First-principles data

- IrPtNi6Si8 (Pm), +1.2% biaxial strain in the (001) plane: optB88-vdW DOS near E_F (about ±0.4 eV) 0.276 states/eV per atom
- SnTe2 (#227): LAK DOS near E_F (about ±0.4 eV) 0.517 states/eV per atom
- HfZrW3Ti3Si8 (#25): PBE DOS near E_F (about ±0.4 eV) 0.547 states/eV per atom
- Nb2W2SSe7 (#156), at 2 GPa: GFN1-xTB (tight binding) DOS near E_F (about ±0.4 eV) 0.568 states/eV per atom